r2SCAN predicts that TiMo3Mn2B4 [#38] has a crystallographic density D_x of 7.62 g/cc, a decomposition energy ΔE_d (compound minus competing phases) of 23 meV per atom, a cohesive energy of the solid of 5.85 eV per atom and a Fermi-level density of states of 0.40 per eV per atom.

PBE predicts that Ba2PaHfO6 [#225] has a crystallographic density D_x of 7.85 g/cc, a decomposition energy ΔE_d (compound minus competing phases) of 55 meV per atom, a cohesive energy of the solid of 6.82 eV per atom and a Fermi-level density of states of 0.26 per eV per atom.

r2SCAN+rVV10 gives Hf4B4Bi3 [#164] a crystallographic density D_x of 12.24 g/cc, a decomposition energy ΔE_d (compound minus competing phases) of 115 meV per atom, a cohesive energy of the solid of 6.01 eV per atom and a Fermi-level density of states of 0.43 per eV per atom.

r2SCAN predicts that Y3Ru2Ge3 [Cmcm] has a crystallographic density D_x of 7.10 g/cc, a decomposition energy ΔE_d (compound minus competing phases) of 5 meV per atom, a cohesive energy of the solid of 5.42 eV per atom and a Fermi-level density of states of 0.38 per eV per atom.

r2SCAN predicts that NiGa3 [#123] has a crystallographic density D_x of 7.52 g/cc, a cohesive energy of the solid of 3.37 eV per atom and a Fermi-level density of states of 0.43 per eV per atom.

PBE gives TiTaO4 [#65] (nonmagnetic calculation) a crystallographic density D_x of 7.11 g/cc, a cohesive energy of the solid of 7.16 eV per atom and a Fermi-level density of states of 0.72 per eV per atom.

r2SCAN gives Ca2CuFeO3Se [#129] a crystallographic density D_x of 4.81 g/cc, a decomposition energy ΔE_d (compound minus competing phases) of 11 meV per atom and a cohesive energy of the solid of 5.05 eV per atom.

r2SCAN+rVV10 predicts that Cs2SnGeBr6 [R3m] has a crystallographic density D_x of 4.29 g/cc and a cohesive energy of the solid of 3.09 eV per atom.

r2SCAN+U predicts that Ba2LuFe3O8 [#123] has a crystallographic density D_x of 6.86 g/cc.

PBE gives Ho3Pd4Ge4 [Immm] a crystallographic density D_x of 9.73 g/cc, a decomposition energy ΔE_d (compound minus competing phases) of -8 meV per atom and a Fermi-level density of states of 0.64 per eV per atom.

r2SCAN gives LiSr4Al3N6 [#229] a crystallographic density D_x of 3.45 g/cc, a decomposition energy ΔE_d (compound minus competing phases) of 587 meV per atom and a cohesive energy of the solid of 4.04 eV per atom.

r2SCAN predicts that Ba2SrUO6 [#148] has a crystallographic density D_x of 6.63 g/cc, a decomposition energy ΔE_d (compound minus competing phases) of 7 meV per atom and a cohesive energy of the solid of 6.18 eV per atom.

r2SCAN+U gives Co2(PO4)(P2O7) [#38] a crystallographic density D_x of 3.35 g/cc and a Fermi-level density of states of 0.365 per eV per atom.

PBE predicts that BaIr4P12 [Im-3] has a crystallographic density D_x of 7.77 g/cc, a decomposition energy ΔE_d (compound minus competing phases) of 68 meV per atom, a cohesive energy of the solid of 4.96 eV per atom and a Fermi-level density of states of 0.39 per eV per atom.

r2SCAN+U gives BaLaCoO4 [P21] a crystallographic density D_x of 6.47 g/cc.

PBE predicts that CsTlSe [#62] has a crystallographic density D_x of 5.62 g/cc, a decomposition energy ΔE_d (compound minus competing phases) of -56 meV per atom and a cohesive energy of the solid of 2.56 eV per atom.

r2SCAN gives Ce2Os6B [#225] a crystallographic density D_x of 16.93 g/cc, a decomposition energy ΔE_d (compound minus competing phases) of 229 meV per atom, a cohesive energy of the solid of 7.02 eV per atom and a Fermi-level density of states of 0.66 per eV per atom.

r2SCAN+rVV10 predicts that V2MoO6F4 [#42] has a crystallographic density D_x of 3.62 g/cc, a decomposition energy ΔE_d (compound minus competing phases) of 146 meV per atom, a cohesive energy of the solid of 5.25 eV per atom and a Fermi-level density of states of 0.23 per eV per atom.

r2SCAN gives KSrOsO4 [P4/nmm] a crystallographic density D_x of 6.38 g/cc, a decomposition energy ΔE_d (compound minus competing phases) of -21 meV per atom and a cohesive energy of the solid of 5.12 eV per atom.

r2SCAN predicts that BaHf(PO4)2 [#164] has a crystallographic density D_x of 4.66 g/cc, a decomposition energy ΔE_d (compound minus competing phases) of 8 meV per atom and a cohesive energy of the solid of 6.25 eV per atom.

r2SCAN predicts that K2NaBiO4 [P2/c] has a crystallographic density D_x of 5.02 g/cc, a decomposition energy ΔE_d (compound minus competing phases) of -3 meV per atom and a cohesive energy of the solid of 3.52 eV per atom.

r2SCAN+rVV10 predicts that LiScZr2S6 [#162] has a crystallographic density D_x of 3.32 g/cc, a decomposition energy ΔE_d (compound minus competing phases) of 20 meV per atom and a cohesive energy of the solid of 5.50 eV per atom.

r2SCAN predicts that CoNiH2 [#123] has a crystallographic density D_x of 7.78 g/cc, a decomposition energy ΔE_d (compound minus competing phases) of 85 meV per atom, a cohesive energy of the solid of 3.44 eV per atom and a Fermi-level density of states of 0.49 per eV per atom.

PBE gives Sc7Sn [P-6m2] a crystallographic density D_x of 3.76 g/cc, a decomposition energy ΔE_d (compound minus competing phases) of 43 meV per atom, a cohesive energy of the solid of 4.19 eV per atom and a Fermi-level density of states of 1.50 per eV per atom.

PBE gives Hf2NbV6 [I41/amd] (no spin) a crystallographic density D_x of 8.75 g/cc, a cohesive energy of the solid of 5.78 eV per atom and a Fermi-level density of states of 2.21 per eV per atom.

r2SCAN+rVV10 predicts that Cs2CuHg2O4 [#15] has a crystallographic density D_x of 7.09 g/cc, a decomposition energy ΔE_d (compound minus competing phases) of 60 meV per atom and a cohesive energy of the solid of 2.96 eV per atom.

r2SCAN+rVV10 gives KFeI4 [#23] a crystallographic density D_x of 3.90 g/cc, a decomposition energy ΔE_d (compound minus competing phases) of 11 meV per atom and a cohesive energy of the solid of 2.72 eV per atom.

r2SCAN predicts that AgSH [Fdd2] has a crystallographic density D_x of 4.18 g/cc, a decomposition energy ΔE_d (compound minus competing phases) of 1 meV per atom and a cohesive energy of the solid of 2.86 eV per atom.

PBE gives LuTaO4 [#141] a crystallographic density D_x of 8.04 g/cc, a decomposition energy ΔE_d (compound minus competing phases) of 114 meV per atom and a cohesive energy of the solid of 7.23 eV per atom. As measured, LuTaO4 (phase not stated) has a density of 9.75 g/cm³.

r2SCAN predicts that MgMo3S4 [#2] has a crystallographic density D_x of 5.16 g/cc, a decomposition energy ΔE_d (compound minus competing phases) of -16 meV per atom and a cohesive energy of the solid of 4.79 eV per atom.

r2SCAN+rVV10 gives Na2TcI6 [#162] a crystallographic density D_x of 4.51 g/cc and a cohesive energy of the solid of 2.71 eV per atom.

r2SCAN+U gives CoBr2 [Pnnm] a crystallographic density D_x of 4.93 g/cc and a decomposition energy ΔE_d (compound minus competing phases) of 69 meV per atom. Measurements on CoBr2 (hexagonal, P-3m1) find a density of 4.909 g/cm³ (298 K).